Crystal, Symmetry, System, Functional, Remark, ΔE_f [eV]
Ca3Pt2Rh2Ge4, "Immm, no. 71", "neutral point defect V(Ge) (3-fold site), 33-atom host supercell, chemical potentials taken from the elemental phases", DFT (PBEsol), -, 1.89
CoNi, "Pmmn, no. 59", "neutral point defect V(Co) (next to 4 Co and 8 Ni), 24-atom simulation cell, Ni-rich chemical potentials", rMS-RPBEl, doubtful: it includes the strain energy of another functional's geometry, 1.95
Ba2LuBiO6, Fm-3m, "neutral O vacancy, 30-atom cell, from the pure elements", hybrid DFT (HSE06), doubtful: it includes the strain energy of another functional's geometry, 2.36
Y2AuZn3Ga4, "P-4m2, no. 115", "neutral point defect V(Ga) (site 3 of 3), 30-atom host supercell, chemical potentials taken from the elemental phases", DFT (r2SCAN), -, 1.12
La8PtGe5, "I-4, no. 82", "neutral point defect V(La) (9-fold site), 28-atom host supercell, chemical potentials taken from the elemental phases", MS0, doubtful: it includes the strain energy of another functional's geometry, 3.07
TiFe4Au, F-43m, "neutral Au vacancy, 24-atom cell, from the pure elements", SevenNet-l3i5 (machine-learned potential), -, 1.53
ScZr4Se8, "R-3m, no. 166", "neutral point defect Zr(Se) (4-fold site), 26-atom host supercell, chemical potentials taken from the elemental phases", PET-OMAD-S (machine-learned potential), -, 3.39
CuCrGeS4, "C2/m, no. 12", "neutral point defect S(Ge), 28-atom host supercell, chemical potentials taken from the elemental phases", PET-OMat-S (machine-learned potential), -, 2.22
Cd2HgTe3, "P-4m2, no. 115", "neutral point defect Te(Hg), 24-atom host supercell, chemical potentials taken from the elemental phases", DFT (r2SCAN), -, 1.56
Cd3Zn4S7, "Cm, no. 8", "neutral point defect V(Cd) (site 1 of 3), 28-atom host supercell, chemical potentials taken from the elemental phases", r2SCAN+D3(BJ)-ATM, -, 4.34
PbFCl-type NdSeF, -, "neutral point defect V(Nd), 24-atom host supercell, chemical potentials taken from the elemental phases", MACE-MPA-0 (machine-learned potential), -, 6.32
ScNi5Ga7, C2, "neutral Sc-on-Ga antisite (next to 5 Ga, 5 Ni and 2 Sc), 26-atom cell, from the pure elements", MACE-MPA-0 (machine-learned potential), -, 0.06